Computed values

At the r²SCAN (our DFT code, on a learned potential's structure) level, a (10-12) grain boundary in ruthenium where C occupies void 2 and O replaces the host atom at the compressed site shows a specific resistance γR of 0.6496 fΩ m². According to LDA (SIESTA, unrelaxed, minimal basis), a (10-11) grain boundary in Ru with its tight atom taken out, in a 5-fold cell has a specific resistance γR of 0.3118 fΩ m².